Simulation summary

With HSE06, we obtain for the (111) facet of Cs2BiF6 (Fm-3m, #225) (film thickness 21.5 Å) (remark: doubtful: it includes the strain energy of another functional's geometry) a surface energy of 0.04 J/m².
Calculations on the (100) surface of Zn5S4Se (I-4m2) (7.7 Å film) with vdW-DF2 (remark: doubtful: it includes the strain energy of another functional's geometry) yield a surface energy of 0.45 J/m².